First-principles data

Within DFT-LDA, wurtzite-type Al0.67Sc0.33N with gallium substituted on 16.7% of the cation sites ((0001) film, +2% epitaxial strain, one Al24Sc16Ga8N48 SQS supercell) (remark: not checked against measurements) is found to have an a-axis lattice parameter of 3.314 Å and a unit-cell parameter c of 4.835 Å.
Within r2SCAN+rVV10 on rescaled rev-vdW-DF2 geometries, subsurface H migration toward the (110) surface of Mo (H coverage 1.8 nm⁻², lowest-energy subsurface site (depth ≤ 2.15 Å) → lowest-energy adsorption site) is found to have an E_a (overall, without ZPE) of 0.02 eV.
Within r2SCAN+rVV10, an unsupported (001) nanosheet comprising 6 cationic layers of orthorhombic Pbcn-Hf0.5Zr0.5O2 (hkl relative to a 5.0 Å × 5.7 Å × 5.2 Å cell, alternating Hf and Zr cation planes, each surface covered with 2 H2O per 28 Å² cell) (remark: not checked against measurements) is found to have a surface stress f along the 4.95 Å cell axis (f > 0 for tension) of 0.02 N/m, a surface stress component perpendicular to the 4.95 Å axis (positive in tension) of 0.20 N/m and an absolute in-plane shear surface stress parallel to the 4.95 Å cell edge of 0.02 N/m.
Within RPBE on rescaled rev-vdW-DF2 geometries, Cu-substituted hexagonal MoSi2(10-11) (one Mo site, 2.4 Å below the Si-terminated surface) (remark: the same calculation in rev-vdW-DF2 missed its lab check on pure metals) is found to have a reaction energy ΔE for host + Cu(s) → Cu-substituted host + Mo(s) of 2.07 eV and an energy of the impurity at this site relative to the same kind of site 4.6 Å deep (negative means more stable here) of -0.63 eV.